Computed values

According to hybrid DFT (HSE06), SmOsGe3 (I4mm) (on the lattice of LaOsGe3) has an electronic density of states near the Fermi level (within about 0.2 eV) of 0.379 states/eV per atom, a degree of spin polarisation around EF of 12.36 % and a maximum local spin moment of 5.522 Bohr magnetons. At the hybrid DFT (HSE06) level, Sc2HfIr2 (P-3m1) shows an electronic density of states near the Fermi level (within about 0.2 eV) of 0.500 states/eV per atom. At the HSE03 level, ZrNb3C3 (R3m) (remark: doubtful: the average over energy may be far from the value at the Fermi level itself, and can even change the other way) shows an electronic density of states near the Fermi level (within about 0.2 eV) of 0.605 states/eV per atom. At the r2SCAN+SOC level, BaSrPdAg (Amm2) shows an electronic density of states near the Fermi level (within about 0.2 eV) of 0.493 states/eV per atom and an average Fermi velocity of 5.117 10⁵ m/s. According to DFT (r2SCAN), Sr2BaIn (P4mm) (fixed Sr2BaAl cell) has an electronic density of states near the Fermi level (within about 0.2 eV) of 0.765 states/eV per atom and an average Fermi velocity of 3.223 10⁵ m/s. At the optB88-vdW level, Pd2Pt2Al (C2/m) shows an electronic density of states near the Fermi level (within about 0.2 eV) of 0.787 states/eV per atom. At the OFR2 level, Ti2TaLi (P4/mmm) (fixed Ti2TaZn cell) shows an electronic density of states near the Fermi level (within about 0.2 eV) of 1.338 states/eV per atom and an average Fermi velocity of 2.472 10⁵ m/s. At the OFR2 level, ordered Zn0.8Hg0.2O (I4/m) shows an electronic density of states near the Fermi level (within about 0.2 eV) of 0.098 states/eV per atom. At the GAM level, CaAgGe (P63/mmc) (remark: doubtful: it relaxed to a cell whose proportions differ from the given one's by over 8%) shows an electronic density of states near the Fermi level (within about 0.2 eV) of 0.402 states/eV per atom. At the HSEsol+SOC level, IrNiCu4 (P4/mmm) shows an electronic density of states near the Fermi level (within about 0.2 eV) of 0.422 states/eV per atom. At the MS2 level, IrSn2 (Fm-3m) shows an electronic density of states near the Fermi level (within about 0.2 eV) of 0.406 states/eV per atom and an average Fermi velocity of 7.935 10⁵ m/s. According to DFT (r2SCAN), Ru2Cu2Zn3Cd (Fmmm) (biaxially strained by +2% in the (001) plane, cell otherwise fixed) has an electronic density of states near the Fermi level (within about 0.2 eV) of 0.406 states/eV per atom, a ΔE vs. the undeformed cell of 12.01 meV per atom and an average in-plane stress (tensile positive) of 6.582 GPa.